DFT results

r2SCAN+rVV10 predicts that one CH4 molecule on free-standing monolayer h-BN with a ten-atom, two-ring pore whose 8 edge atoms are each terminated by one H (side-asymmetric relaxed defect, upper side defined by convention) (remark: r2SCAN+rVV10 missed its lab check on the few such cases measured) has an adsorption energy (in its physisorption well on the upper side on the way in, negative if bound) of -0.136 eV and a barrier to pass through the sheet from its deepest physisorption well of 0.50 eV. RPBE//r2SCAN+rVV10 gives the reaction InCH3(g) → InCH3* (adsorption of a growth species) on clean (2×2)-reconstructed GaAs(111)A surface (1.66 nm² supercell) (remark: not checked against measurements) an adsorption energy E_ad (more negative means stronger binding) of -0.32 eV.